Crystal & Case & Functional & Remark & O–H bond length in charge state +5 [angstrom] & ωe of the O-H stretch, charge state +5 [cm⁻¹] & Harmonic ν(O-D) at q = +5 [cm⁻¹] & ν_anh(O-D), charge +5 [cm⁻¹] \\
\hline
N_O+H near the a-SiO₂/a-InGaZnO₄ interface (model 2) & distance from interface 1 into the amorphous InGaZnO₄: 6.4 Å & r²SCAN & one site in one model; its depth differs with its charge; this method missed its lab check & 1.031 & 2443 & 1779 & 1373 \\